| crystal | system | functional | remark | result |
|---|---|---|---|---|
| α-cristobalite SiO2(101) with a single-silanol density of 4.9 nm⁻² | reaction O-H* + Si2Cl6 + H2O → O-Si(SiCl3)Cl2* + HCl + H2O (first ligand exchange; SiCl3 = trichlorosilyl), 1.63 nm² surface cell | HSE06-D3(BJ)//r2SCAN+rVV10 with a ωB97M-V cluster correction | r2SCAN+rVV10 missed its lab check on barriers | E(TS) − E(adsorbed reactants) 0.54 eV; energy of the transition state with respect to the infinitely separated reactants -0.89 eV; transition-state energy relative to the adsorbed products 0.69 eV; overall activation energy (maximum energy increase from any state to any later state, including desorption) 0.87 eV |
| dimer-reconstructed Si(100)-(2×1) surface with each dimer atom capped by one H | etch step (*Si)2(*SiH)SiH + H2O(g) + H2O(g) → (*Si)2SiH(OH) + *SiH2 + H2O(g) (H2O breaking the Si-Si dimer bond, with a second H2O as the proton's relay), surface unit cell of 1.18 nm² | rev-vdW-DF2//r2SCAN+rVV10 | r2SCAN+rVV10 missed its lab check on barriers | forward activation barrier starting from the adsorbed reactant 1.16 eV; overall energy barrier, desorption included (largest energy rise from any state to any later state) 1.16 eV |